- Yb2Ga (space group Pnma): DFT (r2SCAN) heat of formation -0.5 eV atom⁻¹
- La2RhIrB2N2 (space group P-4m2), Ir-193 Moessbauer spectrometry: DFT (r2SCAN) Ir isomer shift relative to Ir metal 0.85 mm/s
- Ni3Pd12Zn (space group P4/mmm): DFT (r2SCAN) ρλ along the worst axis 10.5 ×10⁻¹⁶ Ω m², current spin polarization 44 %
- Ca7Ni4Ge13 (space group P4/m): DFT (r2SCAN) ρλ along the worst axis 47.7 ×10⁻¹⁶ Ω m²
- Ga2SnF8 (space group P-3m1): r²SCAN shifted to the HSE06 gap long-wavelength refractive index 1.62, high-frequency dielectric constant 2.61, index of refraction at 589 nm 1.65, long-wavelength refractive-index anisotropy 0.045, double refraction for 589 nm light 0.078, Abbe number 22
- FePtCl6 (space group C2/c): r²SCAN+U+rVV10 hole DOS effective mass 25 m₀, 300 K effective density of valence-band states NV 3.1e+21 cm⁻³, E(VB) − E(VB−1) in the spin channel of the valence-band maximum 0.47 eV
- K2Cr2PuS6 (space group C2/m): DFT (r2SCAN) mean energy of the filled plutonium 5f states measured from the valence band edge -1.06 eV, number of electrons in occupied 3p states per S atom 4.7, mean energy of the filled sulfur 3p states measured from the valence band edge -2.61 eV
- LiGaOS (space group Pmc21): DFT (r2SCAN) hole effective mass along c 0.93 m₀, hole effective mass along a 1.4 m₀, effective hole mass parallel to b 2.3 m₀